DFT results

## V8N in P42/mnm
r2SCAN results
formation energy from the elements: -0.4 eV/atom

## Cr3B4 in Immm
r2SCAN results
formation energy from the elements: -0.4 eV/atom
lab value: formation enthalpy = -281.2 kJ/mol (orthorhombic, 298 K)

## CuZn2TeO6 in Ibca
r2SCAN+U results
formation energy from the elements: -1.3 eV/atom

## Ba2PdO3 in Immm
rev-vdW-DF2 results
formation energy from the elements: -2.2 eV/atom